Simulation summary

GGA-PBEsol run on MgBe2Zn2S5 (R3m) finished: hole eff. mass (directional harmonic avg.) = 0.516 m_0
GGA-PBEsol run on Na2RbCsSeS (Amm2) (remark: doubtful: it relaxed to a cell whose proportions differ from the given one's by over 8%) finished: hole eff. mass (directional harmonic avg.) = 1.171 m_0, ΔE vs. Imm2 order = -1.113 meV/atom
r²SCAN run on Pt9CrTi2 (P4/mmm), -2% biaxial strain in the (110) plane finished: net magnetic moment μ = 0.29 μB/atom
GGA-PBEsol run on W2CrMn (Fm-3m) (remark: doubtful) finished: θD from the mean sound velocity = 413.2 K
SCAN run on CaSeO4 (I41/a), on the lattice of CaMoO4 (remark: doubtful) finished: hole eff. mass (directional harmonic avg.) = 6.151 m_0
vdW-DF2 run on ordered Sn0.5Ge0.5Se2 (P-42c) finished: median of the optical transition energies = 4.036 eV
GGA-PBEsol run on ordered Al0.75Ga0.25N (Pm-3m) finished: absorption edge at α = 10 μm⁻¹ = 5.241 eV, power reflection coefficient at 589 nm = 18.59 %, RI at 589 nm = 2.515, extinction coefficient at 589 nm = 0.020, RI at 193 nm = 3.520, extinction coefficient at 193 nm = 0.836
PET-OMAD-S (machine-learned potential) run on W2ScNaO8 (P-3m1) finished: minimum optical phonon frequency ω_min at the Γ point (imaginary modes negative) = 39.05 1/cm
GAM run on Hf2Ca2S3O3 (Fmm2), on the lattice of Ca2Ti2S3O3 finished: calculated bandgap = 2.20 eV
MACE-MPA-0 (machine-learned potential) run on NiRuCoSi6 (P3m1) finished: elastic tensor component C44 = 41.59 GPa, Poisson's ratio (Hill) = 0.406, speed of sound (longitudinal, polycrystalline) = 6.412 km/s, transverse wave speed cT in a polycrystalline solid = 2.550 km/s, θD from the mean sound velocity = 358.4 K
GGA-PBEsol run on AlAu3Sr2Ge4 (P-4m2), +1.6% uniaxial strain along [001], other dimensions held finished: D(E) averaged from about 0.2 eV below to about 0.2 eV above EF = 0.307 states/eV per atom, total energy per atom referenced to zero strain = 1.759 meV/atom, σ (uniaxial, tension positive) = 1.830 GPa
HSE06+D3 run on C2N4O4Te3 (C2/c), -2.4% uniaxial strain along [010] finished: calculated lowest direct bandgap = 1.264 eV, total energy per atom referenced to zero strain = 1.923 meV/atom, σ (uniaxial, tension positive) = -1.132 GPa
r²SCAN+rVV10 run on TiCoPtAl (I-4m2) finished: ΔEf = -0.77 eV atom⁻¹
PBEsol+DMFT run on Ru2TaZr (P4/mmm), +2.4% uniaxial strain along [100] finished: largest lasting magnetic moment of any d shell in the paramagnetic regime = 0.143 Bohr magnetons, largest instantaneous d-shell magnetic moment = 1.493 Bohr magnetons, mass enhancement factor = 1.141
GGA-PBEsol run on Ba2ZrTiO6 (P4/mmm) finished: atomic volume = 13.6 Å^3/atom
LDA run on VTiMoS6 (P3m1) finished: D(E) averaged from about 0.2 eV below to about 0.2 eV above EF = 0.447 states/eV per atom, DOS spin polarization near EF = -6.42 %, largest on-site spin moment = 0.140 Bohr magnetons
r²SCAN run on HfZrSr2O6 (C2/m) finished: ΔEf = -3.62 eV atom⁻¹
rev-vdW-DF2 run on ordered InP0.5As0.5 (P-4m2) finished: atomic volume = 27.9 Å^3/atom
PBE0-1/3 run on ZnTe (R3m) finished: calculated lowest direct bandgap = 3.445 eV, Hill-averaged shear modulus GH = 24.90 GPa, Hill-averaged Young's modulus = 64.01 GPa, elastic tensor component C11 = 85.70 GPa, elastic tensor component C12 = 35.62 GPa, elastic tensor component C13 = 26.74 GPa [experiment: ZnTe (F-43m): shear modulus = 23 GPa (polycrystal, 298 K), Young's modulus = 61 GPa (literature aggregate value); ZnTe (cubic, F-43m): band gap = 2.2 eV (298 K)]
rMS-RPBEl run on Ba2Co3Sb2O2 (I4/mmm) (remark: doubtful: it includes the strain energy of another functional's geometry) finished: ΔEf = -0.91 eV atom⁻¹
LDA run on C4H6N2S2Ge (Pmmn) (remark: doubtful: it includes the strain energy of another functional's geometry) finished: ΔEf = -0.06 eV atom⁻¹
r²SCAN+rVV10 run on Cd2Pb3S5 (R3m) finished: hole eff. mass (directional harmonic avg.) = 0.872 m_0
LDA run on InBiOS2 (P4/nmm) finished: atomic volume = 19.3 Å^3/atom
vdW-DF run on ordered Sc2Se1.5Te1.5 (R-3m) finished: calculated bandgap = 0.49 eV
HSE06 run on Al3In4Sb7 (R3m), R3m order with 29% unlike pairs finished: a-axis lattice constant = 4.513 Å, lattice constant c = 77.42 Å, theoretical density = 5.079 g/cm^3, mean nearest-neighbour distance = 2.732 Å
PET-OMat-S (machine-learned potential) run on Pd2Sn3Pb (Pn-3m) finished: atomic volume = 24.3 Å^3/atom
HSE06 run on Ni3Ti3GeSi2 (Imm2), on the lattice of Ti3Pt3GeSi2 finished: calculated lowest direct bandgap = 0.959 eV, median of the optical transition energies = 2.619 eV
r²SCAN run on GaAlMo4W2 (P1) finished: atomic volume = 15.2 Å^3/atom
GLLB-SC run on TiHf2SiO8 (Cmm2), -2% biaxial strain in the (001) plane finished: calculated lowest direct bandgap = 4.419 eV
HSE06 run on Cu3Co (Cmmm), on the lattice of CoPt3 finished: net magnetic moment μ = 0.59 μB/atom
GGA-PBEsol run on CoFeB2 (Pmc21) finished: theoretical density = 7.439 g/cm^3, mean nearest-neighbour distance = 1.950 Å, a-axis lattice constant = 3.006 Å, b = 3.905 Å, lattice constant c = 5.188 Å, ⟨d⟩ from the Fe site to its 7 NNs = 2.106 Å
SG4 run on Nb4Ga3 (P6/mmm) finished: atomic volume = 16.1 Å^3/atom